Computed values

We ran r2SCAN+rVV10 on orthorhombic ScNiAg3Bi3 in Pmmn and found that its formation energy is -0.17 eV/atom. We ran r2SCAN meta-GGA on orthorhombic GeSi2O2 in P2221 (spin-paired calculation) and found that its formation energy is -1.76 eV/atom. When monoclinic GaAlTeSe2 in Cc is calculated with HSE06 hybrid DFT, the computed least direct gap is 1.84 eV. We ran r2SCAN+rVV10 on rhombohedral Sc3TiMnP5 in R-3m (remark: the magnetic order is undecided) and found that its magnetic moment is 0.34 μB/atom. When hexagonal Ga5AlAs6 in P63cm (light: sun, lifetime: 1, gap: HSE06, bands: semilocal) is calculated with AMSET (on r2SCAN's bands), the mobility of electrons in the cell is 3685.1 cm²/(V s) and the mobility of holes in the cell is 229.6 cm²/(V s). We ran r2SCAN+rVV10 on monoclinic Mg3Sb2As4 in C2/c and found that its computed band gap is 0.26 eV. When the (100) face of orthorhombic FeO(O2) in Imma is calculated with r2SCAN meta-GGA, the work function is 6.60 eV. We ran r2SCAN meta-GGA on SmMn2Si2 in I4/mmm and found that its formation energy is -0.64 eV/atom. We ran r2SCAN meta-GGA on CuSi3 in R-3m and found that its formation energy is 0.04 eV/atom. We ran r2SCAN meta-GGA on monoclinic Sr2AlIrS5 in P2/c and found that its volume is 24.1 Å³/atom. When monoclinic Na3Mn2P3 in P21/c is calculated with r2SCAN meta-GGA, the magnetic moment is 0.00 μB/atom. We ran r2SCAN meta-GGA on Sr2LaSi in Cmcm (remark: the magnetic order is undecided) and found that its largest atomic moment is 0.08 μB, its magnetisation is 0.04 T and its size of the spin polarisation at Fermi level is 9 %.